Simulation summary

We ran HSE06 on a Co$_{As}$ center (8-fold site) in NbAs$_{2}$ in C2/m (site fraction 1/24) and found that its substitution energy is 3.60 eV.